Calculated properties

HSE06 predicts that Be4Ra2As3P (Amm2, orthorhombic) has a highest zone-centre vibration of the computed cell of 539.2 cm⁻¹ and an energy of mixing from RaBe2P2 and RaBe2As2 in the I4/mmm structure of 2.019 meV/atom. r²SCAN gives Cd6S5Se (R3m) a formation energy of -0.81 eV per atom. PBEsol gives AgRu2W (Cmcm, orthorhombic) (on the lattice of WRu2Ir) a density of states within about 0.2 eV of the Fermi level of 0.928 states/eV per atom. r²SCAN+SOC predicts that MgCaSrTe3 (C2/c, monoclinic) has a volume of 32.2 Å³ per atom. N12 gives Ba2Zn3Sn (Pmm2) a density of states within about 0.2 eV of the Fermi level of 0.799 states/eV per atom. r²SCAN+D3(BJ)-ATM gives MgB2SiN4 (I-42m, tetragonal) (remark: doubtful) a hole mass (harmonic mean over directions) of 1.726 m_e. LDA (VWN) predicts that Co3Pt2 (R-3m, rhombohedral) has a density of states within about 0.2 eV of the Fermi level of 1.020 states/eV per atom, a spin polarisation near the Fermi level of -63.22 % and a largest spin moment on one atom of 1.843 μB. LDA gives ZnCdTe2 (P3m1, trigonal) a volume of 29.4 Å³ per atom.